Calculated properties

Crystal; Case; Method; Remark; Harmonic wavenumber [cm-1]; Harmonic wavenumber with D in place of H [cm-1]
α-cristobalite SiO2(101) surface with 4.9 single silanol groups per nm²; "band of the O-H stretch of weakly hydrogen-bonded OH bonded to Si (mixed with the O-H stretch of hydrogen-bonded OH bonded to Hf; one mode per cell) at the reacting site after the step O-HfBr3* + H2O → O-HfBr2(OH)* + HBr (earlier: HfBr4 binds at O-H and loses Br as HBr), 1.6 nm² per periodic cell"; r2SCAN+rVV10; "such values missed their lab check in r2SCAN+rVV10; the product may have lower forms"; 3663; 2669